DFT results

We ran transition-state theory on rev-vdW-DF2//r²SCAN+rVV10 on the etch step (*O)3Si(OH) + HF(g) → (*O)3SiF + H2O(g) (HF replacing OH) on amorphous SiO2 with 1.4 × 10¹⁴ free OH groups/cm² (Si site with initial Si-O bond lengths of 1.62, 1.64, 1.64 and 1.66 Å, cleavage of the 1.62 Å bond, 1.45 nm² surface cell) (remark: r2SCAN+rVV10 missed its lab check on barriers; one patch of a glass that a learned potential made; one site of one small amorphous model; other bonds change too; the surface is metastable, as it has a lower form) and found that its log10(r/s⁻¹) for barrier crossing per vacant site from the gas at 1 Torr and 25 °C is -7.2, its log10(r/s⁻¹) for barrier crossing per vacant site from the gas at 1 Torr and 250 °C is -3.3, its log10(r/s⁻¹) for barrier crossing per vacant site from the gas at 1 Torr and 600 °C is -1.1, its common logarithm of the rate coefficient in s⁻¹ for crossing the barrier from the adsorbed state at 25 °C is -3.0, its common logarithm of the rate coefficient in s⁻¹ for crossing the barrier from the adsorbed state at 250 °C is 3.3 and its common logarithm of the rate coefficient in s⁻¹ for crossing the barrier from the adsorbed state at 600 °C is 6.6. When the reaction SiH4(g) → SiH3* + H* (dissociative adsorption) at facing atoms of two dimer rows (bare Si and bare Si) on clean Si(001)-2×1 (2.36 nm² cell) is calculated with transition-state theory on HSE06-D3(BJ)//r²SCAN+rVV10 (remark: r2SCAN+rVV10 missed its lab check on barriers; a state with two lone dangling bonds may have a lower, spin-polarized form), the log10(rate/s⁻¹) per free site from the gas at 1 Torr, 1000 °C is 4.6.